crystal  system  functional  remark  result
SiH4 adsorbed on a β-Si3N4(0001) surface terminated with 6.0 OH nm⁻² and 6.0 NH nm⁻²  molecularly adsorbed at 0.67 per nm²  r²SCAN+rVV10  the surface is metastable, as it has a lower form  surface distortion energy 0.01 eV; ΔE_def of the adsorbate 0.00 eV; interaction energy of adsorbate and substrate frozen in their adsorbed geometries -0.29 eV; non-local dispersion part of the adsorption energy -0.17 eV; change in vibrational zero-point energy (ZPE) due to adsorption 0.05 eV; highest adsorbate harmonic frequency 2248 cm⁻¹
adsorbed SiH3Cl on unpassivated Ge(100) with a p(2×2) buckled-dimer reconstruction  molecularly adsorbed at 0.78 per nm²  r²SCAN+rVV10  at best metastable, as a reacted form is lower in r2SCAN+rVV10  surface distortion energy 0.02 eV; ΔE_def of the adsorbate 0.02 eV; interaction energy of adsorbate and substrate frozen in their adsorbed geometries -0.49 eV; non-local dispersion part of the adsorption energy -0.22 eV; change in vibrational zero-point energy (ZPE) due to adsorption 0.02 eV; highest adsorbate harmonic frequency 2274 cm⁻¹
HNMe2 adsorbed on amorphous SiO2 with 4.1 Si-CH3 per nm²  coverage 0.69 per nm², intact  r²SCAN+rVV10  one small patch, and a learned potential made the glass  surface distortion energy 0.02 eV; ΔE_def of the adsorbate 0.01 eV; interaction energy of adsorbate and substrate frozen in their adsorbed geometries -0.54 eV; non-local dispersion part of the adsorption energy -0.30 eV
atomic N adsorbed on bare TiN(111), ending in Ti  1.08 adsorbates per nm²  r²SCAN+rVV10  the slab's magnetism is unchecked; the slab's magnetism is probably much exaggerated  surface distortion energy 0.27 eV; interaction energy of adsorbate and substrate frozen in their adsorbed geometries -7.93 eV; non-local dispersion part of the adsorption energy -0.09 eV; change in vibrational zero-point energy (ZPE) due to adsorption 0.09 eV; highest adsorbate harmonic frequency 629 cm⁻¹
ZnMe2 adsorbed on bare amorphous InGaZnO4  molecularly adsorbed at 0.86 per nm²  r²SCAN+rVV10  one small patch, and a learned potential made the glass; at best metastable, as a reacted form is lower in r2SCAN+rVV10  surface distortion energy 0.59 eV; ΔE_def of the adsorbate 1.07 eV; interaction energy of adsorbate and substrate frozen in their adsorbed geometries -3.00 eV; non-local dispersion part of the adsorption energy -0.29 eV
atomic Cl adsorbed on bare amorphous HfO2  coverage 0.84 per nm²  r²SCAN+rVV10  one small patch, and a learned potential made the glass  surface distortion energy 0.74 eV; interaction energy of adsorbate and substrate frozen in their adsorbed geometries -2.60 eV; non-local dispersion part of the adsorption energy -0.16 eV; change in vibrational zero-point energy (ZPE) due to adsorption 0.03 eV; highest adsorbate harmonic frequency 257 cm⁻¹
Si0.5Ge0.5(100)-(2×1) with H-capped dimers (one H per dimer atom) and adsorbed CH2  molecularly adsorbed at 0.82 per nm²  r²SCAN+rVV10  one random arrangement of the alloy; at best metastable, as a reacted form is lower in r2SCAN+rVV10; a bond of the surface opens  surface distortion energy 2.38 eV; ΔE_def of the adsorbate 0.33 eV; interaction energy of adsorbate and substrate frozen in their adsorbed geometries -6.19 eV; non-local dispersion part of the adsorption energy -0.11 eV; change in vibrational zero-point energy (ZPE) due to adsorption 0.23 eV; highest adsorbate harmonic frequency 3061 cm⁻¹
TaF5 precursor or reactant on an unpassivated cubic TaN (100) surface, distorted  molecularly adsorbed at 0.65 per nm²  r²SCAN+rVV10  distant slab atoms move, so it may depend on the cell's size; the thin slab distorts; the surface is metastable, as it has a lower form  surface distortion energy 0.98 eV; ΔE_def of the adsorbate 2.97 eV; interaction energy of adsorbate and substrate frozen in their adsorbed geometries -8.07 eV; non-local dispersion part of the adsorption energy -0.56 eV; change in vibrational zero-point energy (ZPE) due to adsorption 0.02 eV; highest adsorbate harmonic frequency 620 cm⁻¹
SiH3 adsorbed on the bare (110) facet of W  molecularly adsorbed at 0.88 per nm²  r²SCAN+rVV10  partly dissociated, with a bond stretched by over 18%  surface distortion energy 0.18 eV; ΔE_def of the adsorbate 1.20 eV; interaction energy of adsorbate and substrate frozen in their adsorbed geometries -5.71 eV; non-local dispersion part of the adsorption energy -0.27 eV; change in vibrational zero-point energy (ZPE) due to adsorption 0.06 eV; highest adsorbate harmonic frequency 2204 cm⁻¹
HNEt2 adsorbed on amorphous Al2O3 with 7.2 OH per nm²  coverage 0.90 per nm², intact  r²SCAN+rVV10  one small patch, and a learned potential made the glass; the surface is metastable, as it has a lower form  surface distortion energy 0.66 eV; ΔE_def of the adsorbate 0.17 eV; interaction energy of adsorbate and substrate frozen in their adsorbed geometries -2.29 eV; non-local dispersion part of the adsorption energy -0.42 eV
iPrOH adsorbed on fluorinated rutile TiO2(110), with 5.2 terminal F and 5.2 bridging F per nm²  molecularly adsorbed at 0.87 per nm²  r²SCAN+rVV10  the surface is metastable, as it has a lower form  surface distortion energy 1.04 eV; ΔE_def of the adsorbate 0.06 eV; interaction energy of adsorbate and substrate frozen in their adsorbed geometries -1.84 eV; non-local dispersion part of the adsorption energy -0.34 eV
Pt(MeCp)Me3 adsorbed on fluorinated monoclinic ZrO2(-111), with 18.0 F per nm²  molecularly adsorbed at 0.75 per nm²  r²SCAN+rVV10  the surface is metastable, as it has a lower form; a bond of the surface opens  surface distortion energy 0.25 eV; ΔE_def of the adsorbate 0.04 eV; interaction energy of adsorbate and substrate frozen in their adsorbed geometries -1.05 eV; non-local dispersion part of the adsorption energy -0.52 eV
MgCp2 adsorbed on Si(111), with one CH3 on each top Si atom  molecularly adsorbed at 0.87 per nm²  r²SCAN+rVV10  -  surface distortion energy 0.00 eV; ΔE_def of the adsorbate 0.00 eV; interaction energy of adsorbate and substrate frozen in their adsorbed geometries -0.37 eV; non-local dispersion part of the adsorption energy -0.30 eV
V(NMe2)4 adsorbed on bare Cu(111)  coverage 1.14 per nm², intact  r²SCAN+rVV10  -  surface distortion energy 0.36 eV; ΔE_def of the adsorbate 1.12 eV; interaction energy of adsorbate and substrate frozen in their adsorbed geometries -2.53 eV; non-local dispersion part of the adsorption energy -1.08 eV
Ta(NtBu)(NEt2)3 adsorbed on a free monolayer of MoS2  molecularly adsorbed at 0.72 per nm²  r²SCAN+rVV10  -  surface distortion energy 0.00 eV; ΔE_def of the adsorbate 0.05 eV; interaction energy of adsorbate and substrate frozen in their adsorbed geometries -1.02 eV; non-local dispersion part of the adsorption energy -0.89 eV
dicobalt hexacarbonyl tert-butylacetylene adsorbed on a free monolayer of h-BN  molecularly adsorbed at 0.74 per nm²  r²SCAN+rVV10  -  surface distortion energy 0.02 eV; ΔE_def of the adsorbate 0.01 eV; interaction energy of adsorbate and substrate frozen in their adsorbed geometries -0.73 eV; non-local dispersion part of the adsorption energy -0.55 eV